Calculated properties

Task: estimate the r2SCAN result for Sr3B2N4 (Fd-3m).
Answer: volumetric mass density 3.79 g/cm3, formation energy with respect to competing phases 14 meV atom⁻¹ and atomization energy per atom 5.38 eV/atom
When Sr3B2N4 (α, cubic, Im-3m) is measured, the density is 3.8 g/cm³ (calculated from X-ray cell).

Q: What does HSEsol give for Ag<sub>15</sub>Cd<sub>8</sub>CuGe<sub>8</sub>OSe<sub>31</sub> (P1)?
A: The volumetric mass density is 5.83 g/cm3.

Q: What does r2SCAN give for Co9Ga8Sn2 (P4/mmm)?
A: The volumetric mass density is 9.05 g/cm3, the atomization energy per atom is 3.89 eV/atom and the density of states at the Fermi level is 0.297 per eV per atom.

Q: What does r2SCAN give for Cu4Sc5Zr10N20 (C2/m)?
A: The volumetric mass density is 5.45 g/cm3, the formation energy with respect to competing phases is 87 meV atom⁻¹, the atomization energy per atom is 6.39 eV/atom and the density of states at the Fermi level is 0.24 per eV per atom.

Task: estimate the optB86b-vdW result for Hg<sub>2</sub>Nb (I4/mmm).
Answer: volumetric mass density 13.95 g/cm3, formation energy with respect to competing phases 202 meV atom⁻¹ and density of states at the Fermi level 0.50 per eV per atom

Task: estimate the r2SCAN+rVV10 result for Ga<sub>2</sub>O<sub>6</sub>Sr<sub>3</sub> (I4/mmm).
Answer: volumetric mass density 5.59 g/cm3, formation energy with respect to competing phases 3 meV atom⁻¹ and atomization energy per atom 5.35 eV/atom

Q: What does r2SCAN give for FeGeSi<sub>30</sub> (P1)?
A: The volumetric mass density is 2.51 g/cm3, the formation energy with respect to competing phases is 107 meV atom⁻¹ and the atomization energy per atom is 4.56 eV/atom.

Q: What does r2SCAN give for Ba8SnO6 (Cmcm)?
A: The volumetric mass density is 5.66 g/cm3, the formation energy with respect to competing phases is 36 meV atom⁻¹, the atomization energy per atom is 4.78 eV/atom and the density of states at the Fermi level is 0.20 per eV per atom.

Task: estimate the r2SCAN+rVV10 result for Y3Ge5Br (Pmmn).
Answer: volumetric mass density 5.99 g/cm3, formation energy with respect to competing phases 40 meV atom⁻¹, atomization energy per atom 4.78 eV/atom and density of states at the Fermi level 0.27 per eV per atom

Q: What does r2SCAN+rVV10 give for GeHf<sub>2</sub>Te<sub>2</sub>Tl (P6<sub>3</sub>/mmc)?
A: The volumetric mass density is 9.27 g/cm3, the atomization energy per atom is 4.81 eV/atom and the density of states at the Fermi level is 0.375 per eV per atom.

Q: What does r2SCAN give for O<sub>12</sub>Rh<sub>3</sub>Ta<sub>4</sub> (Immm)?
A: The volumetric mass density is 9.21 g/cm3, the formation energy with respect to competing phases is 253 meV atom⁻¹ and the atomization energy per atom is 6.52 eV/atom.

Q: What does r2SCAN give for AlN<sub>3</sub>Ta<sub>2</sub> (P6<sub>3</sub>/mmc)?
A: The volumetric mass density is 12.08 g/cm3, the formation energy with respect to competing phases is 80 meV atom⁻¹, the atomization energy per atom is 7.01 eV/atom and the density of states at the Fermi level is 0.01 per eV per atom.

Task: estimate the r2SCAN+rVV10 result for Ag<sub>3</sub>AlS<sub>6</sub>Sb<sub>2</sub> (R-3).
Answer: volumetric mass density 4.57 g/cm3, formation energy with respect to competing phases 78 meV atom⁻¹ and atomization energy per atom 3.50 eV/atom

Q: What does r2SCAN give for CdSe<sub>2</sub>Sn (R-3m)?
A: The volumetric mass density is 6.41 g/cm3, the formation energy with respect to competing phases is 86 meV atom⁻¹ and the atomization energy per atom is 2.87 eV/atom.

Task: estimate the r2SCAN+rVV10 result for CdLu<sub>2</sub>Se<sub>4</sub> (Imma).
Answer: volumetric mass density 7.23 g/cm3, formation energy with respect to competing phases 69 meV atom⁻¹ and atomization energy per atom 4.68 eV/atom
Measurements on CdLu2Se4 (spinel, Fd-3m) find a density of 6.76 g/cm³ (X-ray density).

Q: What does r2SCAN give for Nb<sub>39</sub>O<sub>40</sub> (R-3) (spin-paired calculation)?
A: The volumetric mass density is 7.22 g/cm3, the atomization energy per atom is 6.83 eV/atom and the density of states at the Fermi level is 0.381 per eV per atom.